DFT results

Within r2SCAN meta-GGA, Cl at the Σ5 (001) twist GB in fcc Rh (substituting on the most compressed Rh site, one solute atom per 0.72 nm²) (remark: this method missed its lab check) is found to have a segregation energy from substitutional solution in bulk rhodium (negative when the solute is bound) of -0.14 eV.
Within DFT (PBEsol), Al at the Rh(111)/α-quartz SiO2(0001) coincidence interface with O-terminated SiO2 (one solute atom per 0.81 nm², matched at 13:4 surface cells, rotated by 13.9°, SiO2 strained by -1.5% and -1.5%) (remark: not checked against measurements; an idealized interface, with no sites tried inside the SiO2; a lower, rearranged form isn't counted) is found to have a lowest segregation energy, referenced to a substitutional site in bulk Rh (negative values favour segregation) of -1.52 eV.
F at the Rh(111)/β-Si3N4(0001) coincidence interface (most stable interstitial site, one solute atom per 1.56 nm², matched at 25:3 surface cells, rotated by 30°, Si3N4 strained by 2% and 2%) was studied in r2SCAN meta-GGA (remark: not checked against measurements; an idealized interface, with no sites tried inside the Si3N4), where its segregation energy from substitutional solution in bulk rhodium (negative when the solute is bound) equals -2.85 eV.
Within r2SCAN meta-GGA, S at the coincidence-site interface joining Rh(111) to TiN(001) (substituting on the most open Rh site, one solute atom per 1.00 nm², matched at 16:11 surface cells, rotated by 4.3°, TiN strained by 2.4% and -0.8%) (remark: not checked against measurements; an idealized interface, with no sites tried inside the TiN) is found to have a segregation energy from substitutional solution in bulk rhodium (negative when the solute is bound) of -0.56 eV.
Within r2SCAN meta-GGA, Co at the coincidence interface of Rh(111) with Ta-terminated WC-type TaN(0001) (substituting on the most open Rh site, one solute atom per 1.00 nm², matched at 16:13 surface cells, rotated by 13.9°, TaN strained by 1.5% and 1.5%) (remark: not checked against measurements; an idealized interface, with no sites tried inside the TaN) is found to have a segregation energy from substitutional solution in bulk rhodium (negative when the solute is bound) of 0.20 eV.
Cu at the coincidence interface of Rh(111) with bcc Ta(110) (one solute atom per 0.75 nm², matched at 6:5 surface cells, rotated by 19.5°, Ta strained by -0.4% and -2.4%) was studied in RPBE (remark: not checked against measurements; an idealized interface, with no sites tried inside the Ta), where its lowest segregation energy, referenced to a substitutional site in bulk Rh (negative values favour segregation) equals -0.16 eV.
Within r2SCAN meta-GGA, Ni at the Rh(111)/α-Al2O3(0001) coincidence interface with Al-terminated α-Al2O3 (substituting on the most compressed Rh site, one solute atom per 0.75 nm², matched at 3:1 surface cells, rotated by 30°, Al2O3 strained by -2.2% and -2.2%) (remark: not checked against measurements; an idealized interface, with no sites tried inside the Al2O3; the cell's two interfaces act on each other across the thin layer; the host has moments that may be an artifact) is found to have a segregation energy from substitutional solution in bulk rhodium (negative when the solute is bound) of -0.26 eV.
Within r2SCAN meta-GGA, Mn at the metal/ceramic-type coincidence boundary joining Rh(111) to the Si-terminated (111) face of 3C-SiC (substituting on the most open Rh site, one solute atom per 0.75 nm², matched at 4:3 surface cells, rotated by 30°, SiC strained by 0.7% and 0.7%) (remark: not checked against measurements; an idealized interface, with no sites tried inside the SiC) is found to have a segregation energy from substitutional solution in bulk rhodium (negative when the solute is bound) of 0.41 eV.
F at the coincidence interface of Rh(111) with N-terminated wurtzite AlN(000-1) (substituting on the most open Rh site, one solute atom per 0.75 nm², matched at 4:3 surface cells, rotated by 30°, AlN strained by -0.1% and -0.1%) was studied in r2SCAN meta-GGA (remark: not checked against measurements; an idealized interface, with no sites tried inside the AlN), where its segregation energy from substitutional solution in bulk rhodium (negative when the solute is bound) equals -1.73 eV.